Computed values

gas-phase dissociative ionization e⁻ + Se(vinyl)Cl → Se(vinyl) + Cl⁺ + 2 e⁻ / PBE0-D3(BJ)//ωB97X-D3(BJ) (remark: not checked against measurements) / 0 K thermochemical threshold energy 15.54 eV
gas-phase reaction Ru3(CO)12 → 3 Ru(CO)4 / RPBE//PBE0-D3(BJ) (remark: not checked against measurements) / ΔH_diss(298 K) 195.6 kJ mol⁻¹
hafnon (HfSiO4), silicon-on-hafnium antisite (Si_Hf), charge -2, C1 symmetry, atom: the defect's Si, with 3 O as neighbours / r2SCAN meta-GGA / single-atom spring constant k_max along the stiffest direction with all other atoms clamped 10.8 eV/Å² / second-largest eigenvalue of the single-atom Hessian (all other atoms frozen) 9.09 eV/Å² / on-site force constant along the softest direction (all other atoms fixed) 7.04 eV/Å²
aqueous process yielding SiF2(OSiH3)(OC(O)(CH3)) + SiH3(OH) from CH3COOH + SiF2(OSiH3)2, 1 M in pure H2O, no dissociation, no explicit solvent waters / ωB97M-V/C-PCM//B3LYP-D4 (remark: checked against only a few measurements) / ΔG_rxn at 25 °C 40.5 kJ mol⁻¹
homogeneous gas reaction in which RhCl(CO)2 and SiH2Cl2 swap ligands to yield RhH(CO)2 and SiHCl3 / transition-state theory with Eckart tunneling on PW6B95-D3(BJ)//ωB97X-D3(BJ) (remark: not checked against measurements; overstated, as the saddle lies below the reactants) / log10 of the high-pressure-limit rate constant (cm³ molecule⁻¹ s⁻¹) at 100 °C -9.6 / log10 of the high-pressure-limit rate constant (cm³ molecule⁻¹ s⁻¹) at 200 °C -10.1 / log10 of the high-pressure-limit rate constant (cm³ molecule⁻¹ s⁻¹) at 300 °C -10.8 / log10 of the high-pressure-limit rate constant (cm³ molecule⁻¹ s⁻¹) at 400 °C -11.4
InGaZnO4 in a low-density amorphous state at 5.24 g/cm³, O atom (bonded to 1 In, 1 Ga and 1 Zn; 3.18 Å from the defect) at interstitial H (charge -1; as a hydroxyl; nearest metals In at 2.6 Å, In at 2.6 Å, Ga at 2.7 Å, Ga at 2.8 Å and In at 2.8 Å) / r2SCAN meta-GGA (remark: not checked against measurements; a learned potential made the glass; metals trap two of the electrons, and in HSE06 such forms are almost never as stable as charge +1; without the cell's charged background, about 0.2 eV higher per unit of positive charge; with the core hole its sign may differ) / initial-state O 1s core-level binding energy shift relative to the O average in the defect-free film -0.06 eV / initial-state O 1s core-level shift (CLS) from the same atom's binding energy in the pristine structure -0.12 eV
amorphous InGaZnO_x (In/Ga/Zn molar ratio 4/2/3), O atom (bonded to 2 In, 1 Ga and 1 Zn; 3.44 Å from the defect) at an O vacancy (charge +2; the missing O was bonded to 2 In and 1 Zn; nearest metals Zn at 2.0 Å, In at 2.4 Å, In at 2.6 Å, In at 3.1 Å and Zn at 3.1 Å) / HSE06 on r²SCAN geometries (remark: such values missed their lab check; a learned potential made the glass) / C_Q(¹⁷O) -2.71 MHz
dehydrated a-SiO2 surface carrying free OH groups (1.4 per nm²) alongside strained, exposed Si atoms, Si atom (bonded to H and 3 C) of intact adsorbed SiHMe3, 0.69 nm⁻² coverage / HSE06 ΔSCF on r²SCAN+rVV10 geometries (remark: its lab check passed, but had no case like this; one small patch, and a learned potential made the glass; the surface is metastable, as it has a lower form; at best metastable, as a reacted form is lower) / Si 2p3/2 BE (vs. E_vac of the adsorbate-free surface, one-point calibration to experiment) 107.14 eV / Si 2p3/2 chemical shift referenced to the substrate's own Si 2p3/2 line -1.71 eV
the gas-phase reaction CH3NCHC(CH2)OH → CH2C(OH)CHN + CH3 / r²SCAN-D4//PBE0-D3(BJ) / reaction enthalpy ΔrH at T = 298 K 306.5 kJ mol⁻¹
formation of the SnF3⁻ product ion from gas-phase SnF3(NH2)⁻ by NH2 loss / ωB97M-V//ωB97X-D3(BJ) (remark: not checked against measurements) / energy of dissociation at 0 K 0.72 eV
cuprite Cu2O, gallium on the copper site (Ga_Cu), using elemental reference phases for the atomic chemical potentials / HSE06 hybrid DFT (remark: not checked against measurements) / formation energy with the Fermi level at midgap 0.59 eV / most stable charge state with the Fermi level at midgap 0.00 e / defect formation energy ΔHD,q (q = +1, EF = EV) -0.18 eV / defect formation energy ΔHD,q (q = 0, EF = EV) 0.59 eV
two-atom system of uncharged He and Ga in free space, lowest electronic state found, head-on collision, vs. center-of-mass energy / scalar-relativistic CCSD(T) (remark: not checked against measurements) / distance of closest approach at 1 eV 1.741 Å / distance of closest approach at 3 eV 1.386 Å / distance of closest approach at 10 eV 1.063 Å / distance of closest approach at 30 eV 0.817 Å / distance of closest approach at 100 eV 0.569 Å / distance of closest approach at 300 eV 0.3747 Å
SnCl2 bound to hydroxylated α-Al2O3(0001), areal density of bridging OH 15.3/nm², non-dissociative adsorption, θ = 0.73 nm⁻² / r²SCAN+rVV10 / shortest bond length between an Sn atom of the adsorbate and an O atom of the surface 2.24 Å / d_min(H···Cl) for O-H···Cl hydrogen bonds donated by the surface 2.09 Å / largest change in Sn-Cl bond length on adsorption 0.239 Å
BaSn3 (space group P63/mmc), at the r2SCAN equilibrium geometry / DFT (PBEsol) / average Fermi velocity 9.37 ×10⁵ m/s
pristine (010) facet of Pnma NiSi (smallest lattice constant b), surface Ni atom (bonded to 5 Si, and to Cr of the adsorbate; 0.1 Å above the adsorbate-free surface's top heavy atom) beside reacted Cr(CO)6 (split into C5CrO5 (on Ni and Si) and CO (on Ni)), 0.89 nm⁻² coverage / r²SCAN on r²SCAN+rVV10 geometries (remark: the thin slab distorts; the surface is metastable, as it has a lower form; other products may be lower) / initial-state Bader charge of Ni (no core hole) -0.25 e / Q_Bader of Ni (final state, incl. core-hole charge) 0.08 e
single Ir adatom atop a coherently strained Pt monolayer on Ir(111) / transition-state theory on RPBE with r²SCAN+rVV10's prefactor (remark: not checked against measurements; functionals disagree on its spin; the added element's arrangement is assumed) / rate constant k_hop(25 °C) per path, easiest direction 1.4e+08 s⁻¹ / rate constant k_hop(100 °C) per path, easiest direction 9.6e+08 s⁻¹ / rate constant k_hop(250 °C) per path, easiest direction 8.3e+09 s⁻¹ / rate constant k_hop(400 °C) per path, easiest direction 2.7e+10 s⁻¹
amorphous InGaZnO_x (In/Ga/Zn molar ratio 1/1/2), In atom (bonded to 6 O at 2.09 to 2.31 Å), quenched sample no. 3, free of defects / r2SCAN meta-GGA (remark: such values missed their lab check, which had only other elements; a learned potential made the glass) / nuclear quadrupole interaction constant C_Q(¹¹⁵In) -204 MHz / EFG asymmetry parameter η 0.78
β-Si3N4(0001) with surface densities of 6.0 nm⁻² for NH2 and 6.0 nm⁻² for NH, band of the Si-H stretch of SiH3 bonded to N (2 modes per cell) at the reacting site after the step N-H* + SiH3(NiPr2) → N-SiH3* + HNiPr2, slab model with a cell area of 1.5 nm² / DFT (PBEsol) (remark: not checked against measurements; the product may have lower forms; rough, from few k-points) / IR intensity per cell summed over both in-plane directions 210 km/mol
Co(0001) with adsorbed CH3CN / rev-vdW-DF2 (remark: this method missed its lab check on binding energies) / Gibbs free energy change on adsorption (harmonic) at 200 °C and 10 Pa -0.53 eV / Gibbs free energy change on adsorption (harmonic) at 300 °C and 10 Pa -0.28 eV / Gibbs free energy change on adsorption (harmonic) at 400 °C and 10 Pa -0.02 eV
gaseous Mo(C6H6), name: (benzene)molybdenum / ωB97X-D3(BJ) / center–ligand internuclear distance R(Mo–C) 2.156 Å
bare Cu(111), surface Cu atom (bonded to 9 Cu, and to S of the adsorbate; 0.1 Å above the adsorbate-free surface's top heavy atom) beside intact adsorbed BuSH, coverage 1.14 per nm² / PBEsol ΔSCF on r²SCAN+rVV10 geometries (remark: its lab check passed, but had no case like this) / Cu 2p3/2 binding energy (referenced to the Fermi level, calibrated to one measured line) 932.79 eV / Cu 2p3/2 chemical shift referenced to the substrate's own Cu 2p3/2 line -0.02 eV
free-standing (110)-oriented film of polar orthorhombic HfO2 (Pmn21, 3 cation layers thick), indices based on a 3.4 × 5.1 × 3.8 Å unit cell, bare surfaces / r²SCAN+rVV10 (remark: not checked against measurements) / effective co-ordination number of cation layer 1, counting inwards from each face and averaging the two 5.7 / effective co-ordination number of cation layer 2, counting inwards from each face and averaging the two 6.8
gaseous Pd(allyl)H, name: (allyl)hydridopalladium / ωB97X-D3(BJ) / min. Pd-C distance (centre to ligand) 2.025 Å / longest centre–ligand distance r_max(Pd–C) 2.339 Å / center–ligand internuclear distance R(Pd–H) 1.582 Å / H-Pd-allyl angle 131 degrees
gas-phase formation of the bare Nb⁺ ion via e⁻ + Nb(NH2) → Nb⁺ + NH2 + 2e⁻ / PBE0-D3(BJ)//ωB97X-D3(BJ) (remark: not checked against measurements; an atom's spin-orbit lowering may be too small) / 0 K thermochemical threshold energy 10.67 eV
SnO2 (P42/mnm) with Ta on 4.17% of the Sn sites (1.1×10²¹ cm⁻³), periodic array of neutral dopants, at the undoped r2SCAN lattice, no spin-orbit coupling / TASK on r²SCAN geometries (remark: the same calculation in HSE06 missed its lab check) / optical effective mass of electrons m*_opt 0.430 m_e / bare plasma frequency ωp 1.92 eV
dissociative ionization of gaseous C2F3Br into CFBrCF + F⁺ + 2 e⁻ by electron impact, parent molecule: bromotrifluoroethylene / CCSD(T)//ωB97X-D3(BJ) / 0 K thermochemical threshold energy 22.70 eV
4H-SiC(0001) surface with each outermost Si atom capped by a single H, MoOCl4 adsorbed, at a gas pressure of 10 Pa, in a 0.98 nm² simulation cell / transition-state theory on r²SCAN+rVV10 (remark: not checked against measurements; an electron probably moves on adsorption; on the hexagonally stacked one of this polytype's two terraces) / log10 of the equilibrium fractional coverage of the molecular (non-dissociated) precursor state at 250 °C, ignoring its reactions -9.5
a-Ga-Zn-O (cation ratio Ga:Zn = 5:1), Ga atom (bonded to 5 O; 3.86 Å from the defect) at interstitial H (charge -1; as a hydroxyl; nearest metals Ga at 2.3 Å, Zn at 2.4 Å, Ga at 2.5 Å, Ga at 2.6 Å and Ga at 2.7 Å) / r2SCAN meta-GGA (remark: not checked against measurements; a learned potential made the glass; metals trap two of the electrons, and in HSE06 such forms are almost never as stable as charge +1; includes a lasting rearrangement of the glass; without the cell's charged background, about 0.2 eV higher per unit of positive charge; with the core hole its sign may differ) / initial-state Ga 1s core-level binding energy shift relative to the Ga average in the defect-free film -0.04 eV / initial-state Ga 1s core-level shift (CLS) from the same atom's binding energy in the pristine structure -0.06 eV
atomic H adsorbed on Mo(110) precovered with 1.1 PhEt per nm², 1.75 nm² cell, PhEt: ethylbenzene / r²SCAN+rVV10//rev-vdW-DF2 (remark: the same calculation in rev-vdW-DF2 missed its lab check on clean surfaces; the clean surface's cell may differ in width) / weakening of adsorption relative to the clean surface (positive if weaker) 0.01 eV
clean TiO2 anatase (101), ordered monolayer of the phosphonic acid C18H39O3P (R-PO(OH)2 → RPO3H* + H*, R = octadecyl, H* on a surface anion), Γ = 3.45 molecules nm⁻², 2/cell / BEEF-vdW on rev-vdW-DF2 geometries (remark: not checked against measurements) / monolayer formation energy per molecule from the uncoated substrate and the vapor (negative values favorable) -2.86 eV
ordered Hf0.5Zr0.5O2 (space group Pc), platinum on the hafnium site (Pt_Hf), total spin moment of 1 μB in the -1 charge state and 0 μB in the -2 charge state, with a metastable structure in the -1 charge state / HSE06 hybrid DFT (remark: the host also self-traps holes; from an extrapolated curve; such barriers missed their lab check, and real ones can be far lower) / hole capture barrier Eb (classical, CCD, initial charge state q = -2) 0.27 eV
reaction Rh(EtCp)(cod)* + O* → Rh(cyclo[CH2CH2CHCHCH2CHCHCH])(EtCp)* + OH* on Rh(111), cod: 1,5-cyclooctadiene / harmonic transition-state theory on RPBE//rev-vdW-DF2 / log10 of the forward rate constant in site⁻¹ s⁻¹ at 200 °C and unit coverages -4.5 / log10 of the forward rate constant in site⁻¹ s⁻¹ at 300 °C and unit coverages -1.5 / log10 of the forward rate constant in site⁻¹ s⁻¹ at 400 °C and unit coverages 0.6 / log10(k_rev/s⁻¹) at 300 °C, per site at unit coverages -1.2